Calculated properties

Crystal; Symmetry; Method; Result
KSbSeTe; P2_1/m; vdW-DF-cx; cell volume per atom 32.7 Å3/atom
O2W; Pbcn; r²SCAN+U; "largest atomic magnetic moment 0.89 μ_B; magnetization 0.00 T; energy change from FM to the most stable non-FM ordering -25.7 meV per magnetic atom"
As3BTi5; P6_3/mcm; DFT-r2SCAN; "shear modulus μ 111 GPa; elastic modulus (E) 269 GPa"
CeCu4Mg; F-43m; DFT-r2SCAN; "density ρ 7.33 g/cm³; signed distance to the hull of all other phases (positive above) 0 meV atom⁻¹; cohesive energy 3.69 eV/atom; electronic DOS g(EF) 0.66 per eV per atom"